First-principles data

When the aqueous cleavage of the Si-N bond of Si(NH2)3-NHSiH3 (a cluster model of silicon nitride) by water (helped by H3PO4) (3 further explicit waters, etchant at 1 mol/L, associative path) is calculated with ωB97M-V/C-PCM//B3LYP-D4 (remark: this method missed its lab check; probably overstates the barrier, as another protonated group would leave first; ωB97M-V's Si-N barriers are far below those from measured etch rates), the Gibbs free energy of activation ΔG‡ at 25 °C for the greatest climb from the reactants or any previously reached minimum (whether or not on the path) is 73.7 kJ mol⁻¹ and the decadic logarithm of the Eyring–Polanyi rate per bond in s⁻¹ at 25 °C with etchant at 1 mol dm⁻³ is -0.1.